Simulation summary

[hybrid DFT (HSE06)] tetragonal sodium palladium hydride (Na₂PdH₂) (I4/mmm, tetragonal): volume = 14.4 Å³/atom